{"compound": "VTa2NbC4", "space_group": "R-3m", "system": "Cr substituting for Nb, 1 in 4", "method": "r²SCAN", "density of electronic states g(E) within roughly 0.4 eV on either side of the Fermi level [states/eV per atom]": 0.347, "spin polarization ratio near the Fermi energy [%]": -7.23, "largest local spin magnetic moment μ_spin [μ_B]": 2.265}
{"compound": "VPt3S8", "space_group": "No. 164", "system": "Ta(Pt) (site 1 of 2), 1/9 substitution", "method": "r²SCAN", "density of electronic states g(E) within roughly 0.4 eV on either side of the Fermi level [states/eV per atom]": 0.382, "spin polarization ratio near the Fermi energy [%]": 57.74, "net magnetic moment of the simulation cell (spin only) [μ_B]": 3.962, "largest local spin magnetic moment μ_spin [μ_B]": 1.334}
{"compound": "Ag3Au", "space_group": "No. 59", "method": "HSE", "density of electronic states g(E) within roughly 0.4 eV on either side of the Fermi level [states/eV per atom]": 0.238}
{"compound": "Cu8In3Sn", "space_group": "No. 8", "system": "neutral V(In) (next to 12 Cu, 1 In and 3 Sn), simulation box of 36 atoms", "method": "r²SCAN", "density of electronic states g(E) within roughly 0.4 eV on either side of the Fermi level [states/eV per atom]": 0.282}